First-principles data

According to rev-vdW-DF2//r²SCAN+rVV10, the reaction O-V(NMe2)3* → O-V(NMe2)(NMeCH2)* + HNMe2 (hydrogen transfer between ligands; following O-H* + V(NMe2)4 → O-V(NMe2)3* + HNMe2; the grafted V is bonded to one O of the surface) on α-cristobalite SiO2(101) with 4.9 single silanols per nm² (1.63 nm² cell) (remark: not checked against measurements; the initial surface has a lower form; the reference surface isn't in its lowest form) has a reaction energy (to the separated products) of 1.45 eV and a reaction energy (to the adsorbed products, before desorption) of 0.53 eV.
According to PBEsol, the polar Pca2₁ phase of Hf<sub>0.5</sub>Zr<sub>0.5</sub>O<sub>2</sub> with 6.25 cat.% Sn (+2% biaxial strain relative to the polar phase's (001) plane, lowest-energy orientation for this phase, one Hf<sub>15</sub>Zr<sub>15</sub>Sn<sub>2</sub>O<sub>64</sub> SQS cell) (remark: not checked against measurements) has a shortest edge of the pseudocubic cell of 4.978 Å, a middle edge of the pseudocubic cell of 5.133 Å and a longest edge of the pseudocubic cell of 5.353 Å.
At the r²SCAN+rVV10 level, the band of the bend of CH bonded to two C (mixed with the skeletal bend at C bonded to two C and Si; the 8th highest in wavenumber of 9 such; one mode per cell) at the reacting site after the step Si-H* + SiPh(OMe)3 → Si-SiPh(OMe)2* + MeOH on Si(100)-(2×1), with one H on each dimer atom (1.2 nm² cell) (remark: the product may have lower forms) shows a share of the named motion in the band of 38 %.
At the r2SCAN level, an O atom (of a hydroxyl; neighbours In at 2.16 Å (which has 5 O), In at 2.24 Å (5 O), In at 2.65 Å (5 O); H at 0.974 Å; 0.97 Å from the defect) at an O vacancy holding two H (charge +2; as one H on metal and a hydroxyl; the missing O was bonded to 2 In, 1 Ga and 1 Zn; nearest metals Zn at 2.0 Å, In at 2.2 Å, In at 2.3 Å, Ga at 2.5 Å and In at 3.4 Å) in a-InGaZnO (In:Ga:Zn = 1:2:1) (remark: such values missed their lab check; a learned potential made the glass) shows a quadrupole coupling C_Q of ¹⁷O of -5.96 MHz and a field-gradient asymmetry η of 0.77.
At the rev-vdW-DF2 level, the band of the symmetric C-H stretch of CH3 bonded to Al (one mode per cell) at the reacting site after the step AlMe3 → AlMe2* + Me* on pristine Mo(110) (1.1 nm² surface cell) (remark: the product may have lower forms) shows a mean length of the stretching bonds of 1.103 Å.
At the rev-vdW-DF2 on r²SCAN+rVV10 geometries level, the reaction Mg-O + NH3 → Mg-NH2 + H-O of one molecule with one Mg-O bond in CaMgSi<sub>2</sub>O<sub>6</sub> (amorphous) (at one 2.19 Å bond picked as typical, with the attacked Mg bonded to 6 O, and the leaving O to 1 Si, 2 Mg and 1 Ca at angles of 93°, 113° and 138° to the bond) (remark: barely checked against measurements; a learned potential made the glass; other bonds change too; probably about 0.2 eV too low, to judge by coupled cluster on molecules; the search is unsure in glasses with a metal) shows a transition-state energy (relative to the free gas and the empty glass) of 1.78 eV.
At the r²SCAN ΔSCF on r²SCAN+rVV10 geometries level, an F atom (bonded to C; F-C 1.43 Å; one of 2 alike) of intact adsorbed hexafluorobutadiene on clean (001)-oriented monoclinic HfO<sub>2</sub> surface (θ = 0.95 nm⁻²) (remark: its lab check passed, but had no case like this; the surface is metastable, as it has a lower form; at best metastable, as a reacted form is lower; a bond of the surface opens) shows a core-level F 1s binding energy (from the vacuum level of the adsorbate-free surface, calibrated to one measured line) of 691.36 eV.
At the rev-vdW-DF2 level, the reaction ZrCl4* + AlH3* → AlH3Cl* + ZrCl3* on Al-terminated D023-ZrAl3(110) (remark: this method missed its lab check) shows an activation barrier from the separately adsorbed reactants of 1.21 eV.